Computed values

ordered FeSi0.25Ge0.75 in Im-3m, No. 229 / DFT (PBEsol) / formation energy -0.2 eV/atom
Ta-Pt compound TaPt in Pmma, No. 51 / RPA@r2SCAN / formation energy -0.7 eV/atom
Ge3Si11 in I-4m2, No. 119 / DFT (PBEsol) / formation energy 0.0 eV/atom
WIr in P4/nmm / r2SCAN meta-GGA / formation energy -0.1 eV/atom